Simulation summary

When the (10-10) facet of rhombohedral GaCu2PdSc4 [R-3m, no. 166] (6.6 Å thick layer) is calculated with GAM, the work function is 3.26 eV.
We ran LDA on the (110) facet of tetragonal In2SbSe [P4/mmm, no. 123] (8.9 Å thick layer) (remark: doubtful) and found that its work function is 4.58 eV.
When the (100) surface of ZrRuAl [Cmcm] (4.1 Å film) is calculated with r2SCAN+SOC, the work function is 4.40 eV.
When the (100) facet of tetragonal PdCa2H4 [I4/mmm, no. 139] (5.3 Å thick layer) is calculated with MGGAC, the work function is 3.49 eV.
We ran LDA on the (010) facet of monoclinic Al3Zn [C2/m, no. 12] (7.0 Å thick layer) and found that its work function is 4.13 eV.
We ran PBEsol on the (001) facet of orthorhombic CrWB [Pnma, no. 62] (10.6 Å thick layer) and found that its work function is 4.60 eV.
When the (010) facet of orthorhombic Mo6W3V2Nb [Cmmm, no. 65] (4.7 Å thick layer) is calculated with HSE06, the work function is 3.84 eV.
We ran r²SCAN on the (110) surface of Ta3Ni2 [I4/mmm] (4.5 Å film) and found that its work function is 4.59 eV.